Simulation summary

PBEsol on r2SCAN geometries predicts that Bi on Ti's site in amorphous TiB2 (mean over sites) (remark: not checked against measurements; a learned potential made the glass; some hops differ from the host atom's; sites were chosen for an easy hop of the host's atom) has a binding energy to a neighboring Ti vacancy (positive = attractive) of 1.10 eV. PBEsol on r2SCAN geometries predicts that Zr on Ti's site in amorphous Ti38B25N37 (mean over sites) (remark: not checked against measurements; a learned potential made the glass; sites were chosen for an easy hop of the host's atom) has a binding energy to a neighboring Ti vacancy (positive = attractive) of 0.35 eV, a barrier to jump into a neighbouring Ti vacancy of 0.96 eV and a vacancy-mechanism activation energy referenced to Ti self-diffusion, ΔEm − Eb with Eb positive for attraction of -0.63 eV. RPBE on r2SCAN geometries gives antimony in place of an titanium atom in amorphous TiB2 (mean over sites) (remark: not checked against measurements; a learned potential made the glass; some hops differ from the host atom's; only 2 sites gave a value; sites were chosen for an easy hop of the host's atom) a binding energy to a neighboring Ti vacancy (positive = attractive) of 0.75 eV and a vacancy-mechanism activation energy referenced to Ti self-diffusion, ΔEm − Eb with Eb positive for attraction of -1.06 eV. DFT (r2SCAN) predicts that silver in place of an titanium atom in amorphous TiB2 (mean over sites) (remark: not checked against measurements; a learned potential made the glass; some hops differ from the host atom's; sites were chosen for an easy hop of the host's atom) has a binding energy to a neighboring Ti vacancy (positive = attractive) of 0.16 eV and a vacancy-mechanism activation energy referenced to Ti self-diffusion, ΔEm − Eb with Eb positive for attraction of -1.26 eV.